Simulation summary

AgTaWO₆ (R3) by HSE06 => calculated band gap 3.17 eV
Tc₃P (I4̄) by r²SCAN => calculated band gap 0.00 eV
rutile MnF₂ (P4₂/mnm) by HSE06+D3 => calculated band gap 4.82 eV [experimental value: band gap 9.0 eV (rutile)]
CuInF₆ (P4₂nm) by HSE06 => calculated band gap 4.04 eV
KGeCl₅ (P4/m) by HSE06 => calculated band gap 2.71 eV
CoRuBe₂ (Fm3̄m) by r²SCAN => calculated band gap 0.00 eV
NbReSi (Pnma) by PBE => calculated band gap 0.00 eV [experimental value: NbReSi (phase not stated): band gap 0 eV (a metal, no gap)]
MgBeH₄ (I4̄) by r²SCAN => calculated band gap 4.88 eV